First-principles data

Compound, Case, Functional, Remark, Ruthenium 3d5/2 core-electron binding energy shift (ΔCEBE) from the same level in the substrate [eV]
clean (110) surface of RuAl, "surface Ru atom (bonded to 6 Al and 4 Ru, and to 3 C of the adsorbate; 0.3 Å above the adsorbate-free surface's top heavy atom) beside reacted thiophene (rearranged), surface coverage 1.00 nm⁻²", RPBE ΔSCF on r2SCAN+rVV10 geometries, "its lab check passed, but had no case like this; other products may be lower", 0.52